formula, case, method, remark, result
the reaction NiCp2(g) + 1/3 (CH3)2NNH2(g) → Ni(s) + 2 CpH(g) + 2/3 HCN(g), -, ωB97M(2) with measured sublimation enthalpies, the same calculation in ωB97M-V missed its lab check, reaction enthalpy at 298 K 0.85 eV
inward diffusion of Si at the Pd(111) surface, "1.7 Si atoms/nm², from its most stable site on the surface to that 2.15 to 4.3 Å deep", rev-vdW-DF2, "not checked against measurements; the saddle leads to a state with a displaced host atom; not the effective barrier, as the route passes a lower minimum that would trap the atom", energy of the saddle point relative to the starting site (without zero-point energy) 1.08 eV
reaction Pt(CH3)3(Cp)* → Pt(CH3)3* + (Cp)* on Si-terminated PtSi(011) (axes b < a < c) precovered with 5.7 Cl per nm², in-plane cell area 1.58 nm², rev-vdW-DF2, "this method missed its lab check on clean surfaces' barriers; the surface itself rearranges; the layer rearranges into a higher form than its reference, and a lower one may exist; the clean surface's value is doubtful; DFT didn't follow the whole path; it binds differently on the clean surface", "energy of the transition state less that on the clean surface, both relative to the gas 0.74 eV"
Co-for-Ni substitution at the Σ7 [-111] (321) symmetrical tilt GB of NiAl (CsCl prototype), 3.26 solutes per nm² of boundary, PBEsol + Landauer transport, the same calculation in r2SCAN missed its lab check on pure metals' clean boundaries; what a magnetic solute adds depends strongly on the functional; the functionals differ on the solute's moment; may not be converged; its magnetic state is unsure, specific resistance of one spin channel alone (spin up) 1.83 fΩ m²; specific resistance of one spin channel alone (spin down) 1.83 fΩ m²
Ga-Zn-O in the amorphous phase (Ga:Zn at. ratio 1:2), "O atom (bonded to 4 Zn at 1.95 to 2.01 Å), quenched, defect-free, sample ID 5", r²SCAN with semicore states, such values missed their lab check; a learned potential made the glass, quadrupole coupling C_Q of ¹⁷O 1.89 MHz
reaction Cu(dmap)2* → Cu(dmap)* + dmap* on Al-terminated θ-CuAl2(001) precovered with 2.7 C2H5 per nm², "1.83 nm² cell, dmap: 1-dimethylamino-2-propoxide", rev-vdW-DF2, the saddle has no imaginary mode on a rigid slab; the surface itself rearranges, Cu-O distance in the transition state (breaking bond) 2.71 Å; net Bader charge on the adsorbate in the transition state -2.41 e; zero-point correction to the forward barrier 0.00 eV
"initially bare NbN(100), after replacing 5.2 N per nm² by 3 F each", "reaction N(surface) + 3/2 F2(g) → 3 F(surface) + 1/2 N2(g), 0.78 nm² cell", rev-vdW-DF2//r²SCAN+rVV10, "not checked against measurements; a rebuilt layer, which a real surface needn't reach; the slab may be too thin", mean reaction energy (from zero up to this coverage) -9.92 eV
pristine (111) facet of Rh, "ordered monolayer of the carboxylic acid C12H24O3 (R-COOH → RCOO* + ½ H2, R = 11-hydroxyundecyl), coverage 4.02 molecules nm⁻², 1 per surface cell", rev-vdW-DF2, this kind of calculation missed its lab check; such changes were mostly too negative, change in work function on coating -1.93 eV